Task: estimate the r2SCAN-L result for Pb<sub>2</sub>Cd<sub>4</sub>Se<sub>3</sub>Te<sub>3</sub> in Cm, monoclinic (at 1.5 GPa).
Answer: mean electron mass 0.44 electron masses

Q: What does r2SCAN give for TiIrRhGa in I-4m2, tetragonal?
A: The lattice constant a is 4.090 Å, the lattice constant c is 6.777 Å, the density is 12.09 g/cm³ and the mean distance to the nearest neighbour is 2.656 Å.

Q: What does r2SCAN give for La<sub>9</sub>Fe<sub>2</sub>Sn<sub>3</sub> in P-3m1, trigonal?
A: The volume is 30.3 Å³ per atom.

Q: What does PBEsol give for CdPbP<sub>2</sub> in P-4m2, tetragonal?
A: The density of states within about 0.2 eV of the Fermi level is 0.101 states/eV per atom, the shear modulus (Hill average) is 23.26 GPa, the Young's modulus (Hill average) is 61.44 GPa, the elastic constant C11 is 90.34 GPa, the elastic constant C12 is 33.74 GPa and the elastic constant C13 is 47.40 GPa.